First-principles data

La₃Al₅O₁₂ (lanthanum aluminum oxide) (#230) by DFT-r2SCAN -> lattice thermal conductivity along a at 300 K by the Boltzmann equation in r2SCAN 7.97 W/(m K), lattice thermal conductivity along b at 300 K by the Boltzmann equation in r2SCAN 7.97 W/(m K), lattice thermal conductivity along c at 300 K by the Boltzmann equation in r2SCAN 7.97 W/(m K), free path beyond which half of the heat is carried at 300 K by the Boltzmann equation in r2SCAN 214.8 nm, mean lattice thermal conductivity with one isotope of each element at 300 K by the Boltzmann equation in r2SCAN 8.02 W/(m K), share of the heat-carrying phonons' scattering that is by four-phonon collisions at 300 K by the Boltzmann equation in r2SCAN 3.4 %